Simulation summary

We ran rev-vdW-DF2 on solid Nb(NMe2)4Cl (molecular crystal, sp. gr. P21/c, Z(primitive) = 4, assumed isotypic with the Ta analogue) (remark: this method missed its lab check on differences between like compounds; this functional's sublimation energies depend on the pseudopotentials) and found that its E<sub>sub</sub> (no ZPE or thermal corrections) is 104.3 kJ mol⁻¹, its ΔH<sub>subl</sub> at 298 K (est., static energy less 2RT) is 99.4 kJ mol⁻¹, its ΔE (crystal → unrelaxed gas-phase molecules) is 108.4 kJ mol⁻¹ and its energy change on relaxing an isolated molecule from its crystal geometry is -4.1 kJ mol⁻¹.

We ran r2SCAN-D4//rev-vdW-DF2 on solid C8H12O8Si (SMILES CC(=O)O[Si](OC(C)=O)(OC(C)=O)OC(C)=O) (molecular crystal, SG P-421c, 2 f.u./primitive cell) (remark: the same calculation in rev-vdW-DF2 missed its lab check on differences between like compounds) and found that its E<sub>sub</sub> (no ZPE or thermal corrections) is 123.8 kJ mol⁻¹, its enthalpy of sublimation at 298 K is 118.6 kJ mol⁻¹ and its dispersion component (D4) of the static energy of sublimation is 58.7 kJ mol⁻¹.

When solid C20H40Cl2N4Si2 (SMILES CC(C)(C)N1C=CN(C(C)(C)C)[Si]1(Cl)[Si]1(Cl)N(C(C)(C)C)C=CN1C(C)(C)C) (molecular crystal, SG P21/c, 4 f.u./primitive cell) is calculated with rev-vdW-DF2 (remark: this method missed its lab check on differences between like compounds; this functional's sublimation energies depend on the pseudopotentials), the E<sub>sub</sub> (no ZPE or thermal corrections) is 137.1 kJ mol⁻¹, the ΔH<sub>subl</sub> at 298 K (est., static energy less 2RT) is 132.1 kJ mol⁻¹, the ΔE (crystal → unrelaxed gas-phase molecules) is 144.0 kJ mol⁻¹ and the energy change on relaxing an isolated molecule from its crystal geometry is -6.9 kJ mol⁻¹.

We ran r2SCAN-D4//rev-vdW-DF2 on the sublimation Ag2(thd)2(PEt3)2(s) → Ag2(thd)2(PEt3)2(g) (molecular crystal, SG P-1, 2 f.u./primitive cell) (remark: the same calculation in rev-vdW-DF2 missed its lab check on differences between like compounds) and found that its E<sub>sub</sub> (no ZPE or thermal corrections) is 175.6 kJ mol⁻¹, its ΔH<sub>subl</sub> at 298 K (est., static energy less 2RT) is 170.6 kJ mol⁻¹ and its dispersion component (D4) of the static energy of sublimation is 128.7 kJ mol⁻¹.

When solid-state W(C<sub>2</sub>HF<sub>6</sub>P)(CO)<sub>5</sub> whose C<sub>2</sub>HF<sub>6</sub>P unit is written FC(F)(F)PC(F)(F)F in SMILES (molecular crystal, SG P-1, 2 f.u./primitive cell) is calculated with PBE0-D4//rev-vdW-DF2 (remark: the same calculation in rev-vdW-DF2 missed its lab check on differences between like compounds), the E<sub>sub</sub> (no ZPE or thermal corrections) is 88.2 kJ mol⁻¹, the enthalpy of sublimation at 298 K is 82.7 kJ mol⁻¹ and the dispersion component (D4) of the static energy of sublimation is 92.6 kJ mol⁻¹.

When solid Zn(ptac)2(CH4O)2 (CH4O has SMILES CO) (molecular crystal, space group P-1, 1 formula unit per primitive cell) is calculated with r2SCAN-D4//rev-vdW-DF2 (remark: the same calculation in rev-vdW-DF2 missed its lab check on differences between like compounds), the E<sub>sub</sub> (no ZPE or thermal corrections) is 178.8 kJ mol⁻¹, the ΔH<sub>subl</sub> at 298 K (est., static energy less 2RT) is 173.8 kJ mol⁻¹ and the dispersion component (D4) of the static energy of sublimation is 87.4 kJ mol⁻¹.

When solid Co(C8H12)(C7H7O) (C8H12 has SMILES CC1=C(C)C(C)=C1C, C7H7O has SMILES CC([O-])=C1C=CC=C1) (molecular crystal, SG P-1, 2 f.u./primitive cell) is calculated with r2SCAN+rVV10//rev-vdW-DF2 (remark: the same calculation in rev-vdW-DF2 missed its lab check on differences between like compounds), the E<sub>sub</sub> (no ZPE or thermal corrections) is 115.4 kJ mol⁻¹ and the ΔH<sub>subl</sub> at 298 K (est., static energy less 2RT) is 110.4 kJ mol⁻¹.

When the sublimation of ZrF<sub>4</sub> (framework structure, space group P42/m, 8 formula units per primitive cell) is calculated with rev-vdW-DF2 (remark: this method missed its lab check on differences between like compounds; this functional's sublimation energies depend on the pseudopotentials), the E<sub>sub</sub> (no ZPE or thermal corrections) is 199.6 kJ mol⁻¹ and the enthalpy of sublimation at 298 K is 195.1 kJ mol⁻¹.